crystal	system	functional	remark	result
amorphous InGaZnO₄ capped with amorphous Al₂O₃	added S atom (bonded to 3 Ga at 2.24 to 2.59 Å and 1 Zn at 2.27 Å; 2.6 Å into the amorphous InGaZnO4 from the interface) at an O vacancy with added S (charge 0; 2.6 Å into the amorphous InGaZnO4 from the interface) in a stack	PBEsol ΔSCF on HSE06 geometries	atoms' shifts narrowly missed their lab check; one small model of the interface	XPS binding energy of S 2p3/2 from the valence-band edge of amorphous InGaZnO₄, with single-line calibration to experiment 160.41 eV
non-crystalline Al₂O₃ carrying 7.2 OH per nm² of surface	S atom (bonded to H and C, and to Al of the surface) of intact adsorbed HexSH, coverage 0.45 per nm²	PBEsol ΔSCF on r2SCAN+rVV10 geometries	its lab check passed, but had no case like this; one small patch, and a learned potential made the glass; the surface is metastable, as it has a lower form	EB(S 2p3/2) (adsorbate-free surface E_vac = 0, calibrated to one experimental line) 169.20 eV
pristine NiSi(010) in the Pnma setting with b as the smallest lattice parameter	S atom (in C4H9S; bonded to C, and to 2 Si of the surface) of reacted BuSH (split into C4H9S (on Si) and H (on Si)), coverage 0.89 per nm²	RPBE ΔSCF on r2SCAN+rVV10 geometries	its lab check passed, but had no case like this; the thin slab distorts; the surface is metastable, as it has a lower form; other products may be lower	EB(S 2p3/2) (EF = 0, calibrated to one experimental line) 162.74 eV